DFT results

* CNH* dissociation into NH* and C* on Pt(111): RPBE//rev-vdW-DF2 (remark: the saddle has no imaginary mode on a rigid slab; a much lower path may exist) forward activation barrier from the adsorbed reactant 2.42 eV
* CSi (P6₃mc), phosphorus replacing carbon at the silicon-core 30° Shockley partial basal dislocation, 4H polytype, Burgers vector 1/3⟨1-100⟩, line along ⟨11-20⟩, glide plane (0001), core structure: glide set, with its core atoms paired along the line, one defect per 12.3 Å of line: DFT (r2SCAN) nearest-neighbor distance of P at the dislocation core, charge state +1 2.13 Å, Loewdin partial charge of the phosphorus atom at the dislocation core, for overall defect charge +1 -0.14 e, distance from the dislocation core center to the most stable site, q = +1 2.8 Å, ΔV/V (Voronoi) of its most favorable site in the clean core (q = +1) 7.5 %
* elementary step H₂* → 2H* on Mo(321) with an I precoverage of 6.3 × 10¹⁴ atoms/cm², 1.11 nm² of surface per periodic cell: r²SCAN+rVV10//rev-vdW-DF2 (remark: the same calculation in rev-vdW-DF2 missed its lab check on clean surfaces' barriers; getting through the layer probably has a higher barrier; the saddle is mainly another motion than the bond's breaking; it binds differently on the clean surface; the top lies below the separated reactants or products) transition-state destabilisation relative to the clean surface, both energies referenced to the gas (positive = less stable) 0.44 eV
* monoclinic HfO₂ (P2₁/c), Si–Nb complex (Si_Hf–Nb_Hf), charge -2, spin 1/2, about C1 symmetry, nucleus: Si with 3 O at 1.65 to 1.70 Å, part of the defect, 3.71 Å from the atom with the most spin: PBEsol on HSE06 geometries (remark: may be spin-contaminated; the isotropic part lacks core polarization) isotropic hyperfine constant a(²⁹Si) 1469 MHz, anisotropic part b of the silicon-29 hyperfine interaction (where A∥ = a + 2b) 50.7 MHz
* theta-Al₂O₃, Mg–Ga complex (Mg_Al–Ga_Al), charge 0, spin 1/2, on the Al site with 4 O at a mean 1.77 Å and the Al site with 6 O at a mean 1.93 Å, about C1 symmetry, nucleus: Mg with 6 O at 1.96 to 2.13 Å, part of the defect, 2.13 Å from the atom with the most spin: hybrid DFT (HSE06) (remark: HSE06, which gave the structure, may spread the hole too far; the isotropic part lacks core polarization) magnesium-25 hyperfine interaction along the principal axis of weakest coupling 1.26 MHz, ²⁵Mg HFC principal component Aii (middle in magnitude) 2.04 MHz, largest-magnitude principal value of the ²⁵Mg hyperfine tensor 2.05 MHz
* gas-phase dissociative ionization e⁻ + CrO2H(NMe2) → CrO2H + NMe2⁺ (rearranged) + 2 e⁻: ωB97M-V//ωB97X-D3(BJ) (remark: not checked against measurements; unsure, as CCSD(T) disagrees; the double hybrid and the other functionals disagree) reaction threshold energy from thermochemistry at 0 K 8.83 eV
* SiMe3Cl adsorbed on bare tetragonal SrTiO3(001), SrO-ended, coverage 0.83 per nm², reacted: split into SiC3H9 (on O) and Cl (on Sr), 1 Si-Cl bond opened: rev-vdW-DF2//r²SCAN+rVV10 (remark: not checked against measurements; the real surface's reconstruction is left out; other products may be lower) reactive adsorption energy relative to the gas-phase molecule (negative = exothermic) -2.57 eV
* dissociation of adsorbed CH₄ into CH₃* and H* on the Al/Ir-terminated (110) surface of IrAl at a CH₃ precoverage of 7.8 nm⁻², 1.02 nm² of surface per periodic cell: harmonic transition-state theory on RPBE//rev-vdW-DF2 (remark: the barrier may be too high, as the path starts above the reactants' lowest state) log10(kf/s⁻¹) at 200 °C -17.9, log10(kf/s⁻¹) at 300 °C -13.2, log10(kf/s⁻¹) at 400 °C -9.8, log10 of the reverse rate coefficient in s⁻¹ per surface site at 300 °C, for unit coverages of the reacting species 8.7, log10(reaction probability per collision from the gas) at 300 °C, site blocking by the layer ignored -26.1
* reaction Rh(CH2CHCH2)(CO)2* → Rh(CO)2* + CH2CHCH2* on Si-terminated MnP-type RhSi(011) (axes b < a < c) precovered with 12.6 H per nm², 1.58 nm² of surface per periodic cell: RPBE//rev-vdW-DF2 (remark: the surface itself rearranges; the layer rearranges into a higher form than its reference, and a lower one may exist; only an estimate, as no saddle converged) transition-state level on the energy profile, with the gas-phase reactant as zero 0.72 eV, transition-state destabilisation relative to the clean surface, both energies referenced to the gas (positive = less stable) 1.90 eV
* interstitial F at the coincidence interface of Si-terminated NiSi2(111) with Ta-terminated WC-type TaN(0001), most stable interstitial site, one solute atom per 0.88 nm², matched at 7:12 surface cells, rotated by 10.9°, TaN strained by -1% and -1%: DFT (r2SCAN) (remark: not checked against measurements; an idealized interface, with no sites tried inside the TaN) solute segregation energy from a bulk interstitial position in NiSi₂ (negative for binding) -1.90 eV
* Si(100)-(2×1) passivated with one H per dimer atom (two per dimer), etch step (*Si)2SiBr2 + Br(g) → (*Si)SiBr3 + *Si• (Br• breaking the Si-Si back bond; once the site has reacted with 1 HBr), simulation cell with a 1.18 nm² cross-section parallel to the surface: RPBE//r²SCAN+rVV10 (remark: not checked against measurements; the path was followed in a higher electronic state; without the halogen atom's spin-orbit coupling) E(product) − E(separated reactants) -0.96 eV
* the reaction Mo(NH)(PF3)* → Mo(PF3)* + NH* on Mo/N-terminated β-Mo2N(001): RPBE//rev-vdW-DF2 (remark: close to its periodic image, so may depend on the cell's size; only an estimate, as no saddle converged) forward activation barrier from the adsorbed reactant 0.33 eV
* a-In–Ga–Zn–O with cation ratio In:Ga:Zn = 3:2:1, In atom (bonded to 6 O; 3.96 Å from the defect) at an O vacancy with two H 2.1 and 4.1 Å away (charge +2; as one H on metal and a hydroxyl; the missing O was bonded to 1 In and 2 Ga; the metals nearest to the vacant site are Ga at 2.4 Å, In at 2.5 Å, Ga at 2.6 Å, In at 3.2 Å and In at 3.3 Å): LAK on r²SCAN geometries (remark: such values missed their lab check, which had only other elements; a learned potential made the glass) nuclear quadrupole interaction constant C_Q(¹¹⁵In) 130 MHz
* wurtzite AlN (P63mc), S on N's site next to Zr on Al's site, charge 0, spin 1, about C3v symmetry, nucleus: Al with 4 N at 1.89 to 1.92 Å, 4.38 Å from the atom with the most spin: hybrid DFT (HSE06) (remark: the isotropic part lacks core polarization) isotropic ²⁷Al HFCC -2.61 MHz, ²⁷Al dipolar hyperfine coupling b (A∥ = a_iso + 2b) -0.12 MHz
* dissociation of adsorbed CH₃CH(CH₂)CH₃ into adsorbed CH₃C(CH₂)CH₃ and H on the Al/Ru-terminated RuAl(110) surface: harmonic transition-state theory on r²SCAN+rVV10//rev-vdW-DF2 (remark: the same calculation in rev-vdW-DF2 missed its lab check on barriers; the slab's lower magnetic state isn't used) log10(kf/s⁻¹) at 200 °C 12.9, log10(kf/s⁻¹) at 300 °C 13.0, log10(kf/s⁻¹) at 400 °C 13.0, log10 of the reverse rate coefficient in s⁻¹ per surface site at 300 °C, for unit coverages of the reacting species 8.1
* clean Ru(0001), band of the skeletal bend at W bonded to five F and three Ru (mixed with the Ru-F stretch of F bonded to Ru and W; the lower in wavenumber of 2 such; one mode per cell) at the reacting site before the step WF5* → WF4* + F* (earlier: WF6 dissociates at its bond to F), cell covering 1.0 square nanometres: r²SCAN+rVV10 (remark: such values missed their lab check in r2SCAN+rVV10) harmonic wavenumber 323 1/cm
* Cu (Fm-3m), atomic Si adsorbate on the (100)-oriented surface, bulk-terminated stepped (9 -1 1) surface, step edge along [011], terrace width 11.4 Å, one Si per 7.6 Å of step length, step site coordinated to 2 Cu at the foot of the step, 2 Cu on the terrace and 1 Cu at the step edge: DFT-PBEsol (remark: converged only to about 0.04 eV) work function minus that of the bare surface 0.07 eV
* first transition state in the aqueous oxidation of the Si-Si bond of Si(OH)F-Si on an edge of a ten-atom cage cut from silicon and capped with H, as on a (100) face (a cluster model of silicon) by peracetic acid with HF, 3 further explicit waters, etchant at 1 mol/L, its parts already together, multistep oxidation; at this point: Si-O forms and H transfer: ωB97M-V/SMD//B3LYP-D4 Wiberg bond index of the Si–Si bond to the leaving group 0.91, IAO partial charge of the central Si 1.13 e, q_IAO(leaving Si) -0.03 e, forming-bond Si–O Wiberg index 0.27
* AlHI₂(a) → AlI₂(a) + H(a) on the Al-terminated (100) face of NiAl: harmonic transition-state theory on optB88-vdW//rev-vdW-DF2 (remark: the same calculation in rev-vdW-DF2 missed its lab check on barriers; an adsorbate has partly split) log10 of the reverse rate coefficient in s⁻¹ per surface site at 300 °C, for unit coverages of the reacting species 8.2
* a-In–Ga–Zn–O with cation ratio In:Ga:Zn = 1:2:1, O atom (bonded to 1 In and 2 Ga at 1.85 to 2.09 Å), quenched, defect-free, sample ID 8: r²SCAN with semicore states (remark: such values missed their lab check; a learned potential made the glass) nuclear quadrupole coupling constant C_Q of ¹⁷O 5.24 MHz
* solid Cr(C7H5F3)(C7H5N) (C7H5F3 has SMILES FC(F)(F)c1ccccc1, C7H5N has SMILES N#Cc1ccccc1), molecular crystal, space group P21/c, Z = 4 in the primitive cell: rev-vdW-DF2 calculated density 1.715 g/cm3, lattice parameter (unique axis) 7.739 Å, frequency of the lowest optical mode at the Γ point 33 1/cm
* Si₂W(320) surface, C11b, slightly misoriented from (110), unreconstructed: LDA on rescaled PBEsol geometries (remark: not checked against measurements) workfunction 4.7 eV
* substitutional hydrogen on an oxygen site, H_O, in amorphous aluminum tin zinc oxide (Al:Sn:Zn = 1:2:4), mean over sites, EF = Ec, versus ½O₂ and ½H₂: HISS (remark: a learned potential made the glass; not checked against measurements; some of its traps are shallow in r2SCAN, and may ionise in a larger cell; at some sites another trap is over 1 eV lower) charged-state formation energy (q = -1) 3.80 eV
* Ta2N (P-31m), dissolved Zn, rich limits set by the pure elements or spontaneous vacancies, ignoring other compounds: PBEsol on r²SCAN geometries (remark: not checked against measurements) equilibrium Ea for interstitial diffusion from the ground-state site, Ta-rich 4.53 eV, equilibrium Ea for interstitial diffusion from the ground-state site, N-rich 6.12 eV